Computed values

PBEsol (partly with r²SCAN force constants) + T-matrix and Boltzmann transport predicts that a substitutional Te dopant in diamond-cubic germanium (Fd-3m) (neutral, 1e20 defects/cm³, 300 K, relaxation-time approximation) (remark: the same calculation in r2SCAN missed its lab check; from a small supercell, whose images affect the defect strongly; the host's gap nearly or wholly closes in this functional; the force constants are rough) has a frequency at which the cumulative κL reaches 50% of its total of 0.99 THz and a cutoff phonon mean free path for 50% accumulation of κ_lat of 690 nm.